Calculated properties

ruthenium silicide (RuSi) (space group No. 221), free-standing [111] nanowire (d = 0.87 nm), wire stoichiometry Ru12Si12, 24 atoms in the 1D unit cell; PBEsol on rescaled r²SCAN geometries (remark: this method missed its lab check on elements' work functions); WF 4.68 eV